First-principles data

PBE0-D3(BJ)//ωB97X-D3(BJ) run on reaction RhH(CO)2(g) + e⁻ → Rh(CO)2⁺(g) + H⁻(g) + e⁻ (remark: not checked against measurements; a ground state's spin is unsure) finished: thermochemical threshold energy at 0 K = 10.06 eV
HSE06-D3(BJ)//r2SCAN+rVV10 run on amorphous Ta2O5 surface bearing 4.7 OH groups per nm², reaction C3H9OSi* + H* → C3H10OSi at a full inhibitor layer of (dimethylamino)trimethylsilane (bound by SiMe3(NMe2) + H* → SiC3H9* + C2H7N; 3.9 per nm²), simulation cell cross-section 1.27 nm² (remark: r2SCAN+rVV10 missed its lab check on layers' densities and losses; one patch of a glass that a learned potential made; the slab has a lower form) finished: activation barrier = 1.28 eV, reaction energy (to the adsorbed products) = 0.66 eV, reaction energy (to the separated products) = 1.58 eV, desorption energy of the gaseous product = 0.93 eV
rev-vdW-DF2 run on Ta(CH3O)3 adsorbed on the N-terminated (10-11) surface of ε-TaN (remark: this method missed its lab check) finished: formation energy (against Ta(s), CH4(g), H2O(g) and H2(g)) = -1.86 eV
DD-r2SCAN run on monoclinic hafnium dioxide (P21/c, no. 14), hydrogen–scandium defect pair (H_i–Sc_Hf), total spin moment of 1 μB in the -1 charge state and 0 μB in the -2 charge state (remark: one charge is never the lowest (negative U); the pair isn't bound at some charges; such values missed their lab check) finished: vertical photoionization energy (electron release from charge -2) = 4.94 eV
DFT-PBEsol run on a single Mo adatom on Ti(0001) under 1.5% of biaxial compression (remark: the program warned about an electronic state; functionals disagree on its spin) finished: distance to the nearest Ti atom (at its lowest site) = 2.37 Å, height above the clean surface's outermost atom (at its lowest site) = 1.52 Å, magnitude of its Hirshfeld spin moment (at its lowest site) = 0.02 μB
rev-vdW-DF2//r2SCAN+rVV10 run on pristine Mo(110), reaction [C4H9S]* + MoCl5 → Cl* + [C4H9S]MoCl4* at a full inhibitor layer of butanethiol (bound by BuSH → C4H9S* + ½ H2; 5.9 per nm²), simulation cell cross-section 1.54 nm² (remark: not checked against measurements; from a constrained structure, not a true saddle; the top may be a constrained point on the way into the layer) finished: transition-state energy (relative to the separated reactants) = 1.67 eV
r2SCAN + Boltzmann transport with a constant mean free path run on NbReSi (P-62m), r2SCAN structure (remark: not checked against measurements) finished: transverse orbital magnetoresistance Δρ/ρ (averaged over three axes, with field times mean free path at 100 T nm) = 2.0 %, transverse orbital magnetoresistance Δρ/ρ (averaged over three axes, with field times mean free path at 1000 T nm) = 51 %, longitudinal orbital magnetoresistance Δρ/ρ (averaged over three axes, with field times mean free path at 100 T nm) = 1.0 %, longitudinal orbital magnetoresistance Δρ/ρ (averaged over three axes, with field times mean free path at 1000 T nm) = 20 %
DFT-r2SCAN run on reduced-density amorphous InGaZnO4 (ρ = 4.75 g cm⁻³), O atom (bonded to 1 In, 1 Ga and 1 Zn; 3.91 Å from the defect) at an O vacancy holding one H (charge -1; as H on metal; the missing O was bonded to 1 In, 2 Ga and 1 Zn; nearest metals Ga at 1.9 Å, Ga at 2.2 Å, In at 2.3 Å, Ga at 2.9 Å and Zn at 3.0 Å) (remark: not checked against measurements; a learned potential made the glass; metals trap two of the electrons, and in HSE06 such forms are almost never as stable as charge +1; without the cell's charged background, about 0.2 eV higher per unit of positive charge; with the core hole its sign may differ) finished: initial-state O 1s binding-energy shift (relative to its element's mean in the defect-free film) = -0.17 eV, initial-state O 1s binding-energy shift (relative to the same atom without the defect) = -0.05 eV
DFT-r2SCAN run on amorphous indium zinc oxide with an atomic In:Zn ratio of 1:2, Zn atom (bonded to 4 O; 3.55 Å from the defect) at an O vacancy (charge 0; the missing O was bonded to 2 In and 2 Zn; nearest metals Zn at 1.7 Å, In at 1.8 Å, In at 2.1 Å, Zn at 2.9 Å and Zn at 3.5 Å) (remark: not checked against measurements; a learned potential made the glass; it may ionize in a larger cell; with the core hole its sign may differ) finished: initial-state Zn 1s binding-energy shift (relative to its element's mean in the defect-free film) = 0.06 eV, initial-state Zn 1s binding-energy shift (relative to the same atom without the defect) = -0.08 eV
transition-state theory on optB88-vdW//r2SCAN+rVV10 run on pristine Co(0001), bis(dimethylamino)dimethylsilane adsorbed, simulation cell cross-section 0.84 nm² (remark: not checked against measurements; crowded by its periodic images) finished: Arrhenius activation energy of molecular desorption (250 °C) = 1.15 eV, log10 of the rate constant of molecular desorption in s⁻¹ (150 °C) = 6.5, log10 of the rate constant of molecular desorption in s⁻¹ (250 °C) = 9.2, log10 of the rate constant of molecular desorption in s⁻¹ (350 °C) = 10.9, log10 of the rate constant of molecular desorption in s⁻¹ (450 °C) = 12.2
HSE06 on r2SCAN geometries run on amorphous indium gallium zinc oxide with an atomic ratio of In:Ga:Zn = 2:2:1, Ga atom (bonded to 5 O; 3.17 Å from the defect) at interstitial H (charge -1; as a hydroxyl; nearest metals Zn at 2.4 Å, Ga at 2.5 Å, In at 2.5 Å, In at 3.0 Å and Ga at 3.2 Å) (remark: such values missed their lab check; a learned potential made the glass; it may ionize in a larger cell; metals trap two of the electrons, and in HSE06 such forms are almost never as stable as charge +1) finished: quadrupole coupling C_Q of ⁷¹Ga = -16.5 MHz
scalar-relativistic r2SCAN run on iron–arsenic neutral-atom pair in isolation, for the lowest-energy unrestricted determinant found finished: net number of unpaired spins (0.6 Å apart) = 1, net number of unpaired spins (0.7 Å apart) = 3, net number of unpaired spins (0.8 Å apart) = 3, net number of unpaired spins (0.9 Å apart) = 3, net number of unpaired spins (1 Å apart) = 3, net number of unpaired spins (1.1 Å apart) = 1